Simulation summary

| crystal | symmetry | functional | largest altermagnetic splitting between spin-up and spin-down bands [eV] | mean altermagnetic band splitting [eV] | energy gain of the most stable altermagnetic configuration over the lowest non-altermagnetic one [meV per magnetic atom] |
|---|---|---|---|---|---|
| lead nickel oxide PbNiO3 | R3c, no. 161 | r2SCAN+U+rVV10 | 0.21 | 0.036 | 13.6 |